| Compound | Symmetry | Theory | E_form [eV/atom] |
|---|---|---|---|
| monoclinic ScY2GaN4 | Cm | r²SCAN | -1.47 |
| tetragonal Cu6S2Se | I4/mmm | r²SCAN | -0.10 |